clean W(110) surface, reaction HfCp(NMe2)3 → Hf(C5H5)(NMe2)2* + NMe2* (HfCp(NMe2)3 = (cyclopentadienyl)tris(dimethylamido)hafnium) at a full inhibitor layer of ethanethiol (bound by EtSH → C2H5S* + ½ H2; 6.1 per nm²), 1.48 nm² supercell
functional: optB88-vdW//r2SCAN+rVV10
remark: not checked against measurements; from a constrained structure, not a true saddle
energy of the transition state with respect to the separated reactants: 5.16 eV
energy barrier with respect to the adsorbed state: 5.74 eV
change in transition-state energy due to the inhibitor (inhibited − uninhibited, most favorable site on each): 7.40 eV